Simulation summary

compound  space group  case  functional  remark  E$_{surf}$ [J m-2]
(010)-oriented monoclinic ordered RbCl$_{0.8}$I$_{0.2}$ surface  C2/m, monoclinic  film 9.4 angstroms in thickness  PET-OMat-S (machine-learned potential)  -  0.18
ScS  P63/mmc  (11-20) surface, 3.6 Å film  PET-MAD-S 1.6 (machine-learned potential)  -  1.11
Sc2SbTe  R3m  (11-20) surface, 6.0 Å film  r2SCAN meta-GGA  -  0.83
(110)-oriented cubic BiRb$_{3}$ surface  Fm-3m, cubic  film 6.3 angstroms in thickness  r2SCAN meta-GGA  -  0.19
(110)-oriented fcc ruthenium monohydride surface  -  film 8.4 angstroms in thickness  GGA-PBEsol  -  2.62
(11-20)-oriented trigonal CHf$_{6}$N$_{2}$ surface  P-31m, trigonal  film 11.1 angstroms in thickness  r2SCAN meta-GGA  -  2.67
(10-10)-oriented hexagonal PtTe$_{2}$Ti$_{6}$ surface  P-62m, hexagonal  film 18.7 angstroms in thickness  r²SCAN+SOC  doubtful: it includes the strain energy of another functional's geometry  1.33
Ti6BP2  P-62m  (10-10) surface, 11.3 Å film  r2SCAN meta-GGA  -  2.40
In8GaBi2  Immm  (010) surface, 8.0 Å film  r²SCAN+SOC  -  0.34
(010)-oriented orthorhombic NTiZr$_{2}$ surface  Immm, orthorhombic  film 8.1 angstroms in thickness  r2SCAN meta-GGA  -  1.92
(101)-oriented tetragonal La$_{2}$Sb surface  P4/nmm, tetragonal  film 12.3 angstroms in thickness  HSE03  doubtful: it includes the strain energy of another functional's geometry  0.95
(110)-oriented tetragonal K$_{2}$NiO$_{2}$ surface  I4/mmm, tetragonal  film 8.3 angstroms in thickness  HSE06 hybrid DFT  -  0.19